rVV10 gives C12H4F4Cl2O2 (space group P-1, triclinic) (external pressure of 2 GPa) a lowest optical-branch frequency at the BZ center (negative for an imaginary mode) of 50.81 cm^-1.
PET-OMat-S (machine-learned potential) gives ordered TiRhAs0.75P0.25 (space group Pm, monoclinic) a lowest optical-branch frequency at the BZ center (negative for an imaginary mode) of 84.03 cm^-1.
MACE-MPA-0 (machine-learned potential) gives MoIr3Mn2 (space group C2/m, monoclinic) (remark: not the ground state) a lowest optical-branch frequency at the BZ center (negative for an imaginary mode) of 77.98 cm^-1.
MACE-MPA-0 (machine-learned potential) gives CoNi4Al5 (space group P3m1) a lowest optical-branch frequency at the BZ center (negative for an imaginary mode) of 45.88 cm^-1.